* dinickel germanide (P$\bar{1}$): DFT-r2SCAN Ni 3d partial density of states at the Fermi level per eV per Ni atom 0.39, Ge 4s partial density of states at the Fermi level per eV per Ge atom 0.061, Ge 4p partial density of states at the Fermi level per eV per Ge atom 0.18
* MnTaSe$_{4}$ (P2/m): r2SCAN+rVV10 Mn 3d partial density of states at the Fermi level per eV per Mn atom 0.31, Ta 5d partial density of states at the Fermi level per eV per Ta atom 0.62, Se 4p partial density of states at the Fermi level per eV per Se atom 0.24
* ZrTiIr$_{2}$ (P4/mmm): DFT-r2SCAN Zr 4d partial density of states at the Fermi level per eV per Zr atom 1.03, Ti 3d partial density of states at the Fermi level per eV per Ti atom 0.57, Ir 5d partial density of states at the Fermi level per eV per Ir atom 0.29
* CoIr$_{3}$ (I4/mmm): DFT-r2SCAN Co 3d partial density of states at the Fermi level per eV per Co atom 0.91, Ir 5d partial density of states at the Fermi level per eV per Ir atom 0.59
* Nb$_{3}$AlC$_{2}$ (P6$_{3}$/mmc): DFT-r2SCAN Nb 4d partial density of states at the Fermi level per eV per Nb atom 0.35, Al 3p partial density of states at the Fermi level per eV per Al atom 0.047, C 2p partial density of states at the Fermi level per eV per C atom 0.14
* K2CuMnSe4 (Fddd): r2SCAN+rVV10 Cu 3d partial density of states at the Fermi level per eV per Cu atom 0.082, Mn 3d partial density of states at the Fermi level per eV per Mn atom 0.094, Se 4p partial density of states at the Fermi level per eV per Se atom 0.078
* ScAuZn2 (F-43m): DFT-r2SCAN Sc 3d partial density of states at the Fermi level per eV per Sc atom 0.94, Au 5d partial density of states at the Fermi level per eV per Au atom 0.068, Zn 3d partial density of states at the Fermi level per eV per Zn atom 0.009
* CaCu3Al2 (Cmmm): DFT-r2SCAN Ca 3d partial density of states at the Fermi level per eV per Ca atom 0.46, Cu 3d partial density of states at the Fermi level per eV per Cu atom 0.10, Al 3p partial density of states at the Fermi level per eV per Al atom 0.46
* Ti4Zn5 (I4/mmm): DFT-r2SCAN Ti 3d partial density of states at the Fermi level per eV per Ti atom 0.67, Zn 3d partial density of states at the Fermi level per eV per Zn atom 0.009
* VCrRhIr (Pmmm): DFT-r2SCAN V 3d partial density of states at the Fermi level per eV per V atom 1.09, Cr 3d partial density of states at the Fermi level per eV per Cr atom 0.62, Rh 4d partial density of states at the Fermi level per eV per Rh atom 0.32, Ir 5d partial density of states at the Fermi level per eV per Ir atom 0.28
* Mg$_{7}$In$_{2}$ (P$\bar{3}$1m): DFT-r2SCAN In 5s partial density of states at the Fermi level per eV per In atom 0.089, In 5p partial density of states at the Fermi level per eV per In atom 0.40
* Sc$_{2}$Co$_{12}$P$_{7}$ (P$\bar{6}$): DFT-r2SCAN Sc 3d partial density of states at the Fermi level per eV per Sc atom 0.38, Co 3d partial density of states at the Fermi level per eV per Co atom 0.44, P 3p partial density of states at the Fermi level per eV per P atom 0.13